Computed values

Task: estimate the rev-vdW-DF2 result for a sheet of α-MoTe₂ (1L).
Answer: energy of cleavage 0.38 J m⁻²

Q: What does PBE+D3(BJ) give for a sheet of 2H-GaS (1L)?
A: The energy of cleavage is 0.29 J m⁻².